GaO₃Sc (space group R3c); mBJ; calculated band gap: 5.96 eV
Ge₄SSe₂Te (space group Pm); GW (G0W0@PBE); calculated lowest direct bandgap: 0.972 eV